formula & space group & method & formation enthalpy [eV atom⁻¹] & experiment \\
\hline
CsOs$_{8}$Si$_{6}$As$_{2}$ & P4/mmm, tetragonal & r2SCAN meta-GGA & -0.3 & - \\
cubic Laves phase LaAl2 & Fd-3m & r2SCAN meta-GGA & -0.5 & formation enthalpy -150.62 kJ/mol (298 K) \\